Calculated properties

Compound & Functional & Remark & Thermochemical onset at 0 K [eV] \\
\hline
gas-phase dissociative electron attachment e⁻ + GeMe3(NiPr2) → GeMe3⁻ + NiPr2 & B2GP-PLYP-D3(BJ)//ωB97X-D3(BJ) & not checked against measurements & 2.02 \\
the gas-phase dissociative ionization e⁻ + ScCl2(NiPr2) → ScCl(NiPr2) + Cl⁺ + 2 e⁻ & B2GP-PLYP-D3(BJ)//ωB97X-D3(BJ) & not checked against measurements & 18.37 \\
gas-phase dissociative electron attachment e⁻ + ZrCp(NH2)2 → ZrCp(NH2)⁻ + NH2 & CCSD(T)//ωB97X-D3(BJ) & not checked against measurements; a ground state's spin is unsure; spin-contaminated & 3.89 \\
gas-phase dissociative ionization e⁻ + LaH(NEtMe)2 → LaH(NEtMe) + NEtMe⁺ (rearranged) + 2 e⁻ & B2GP-PLYP-D3(BJ)//ωB97X-D3(BJ) & not checked against measurements & 8.76 \\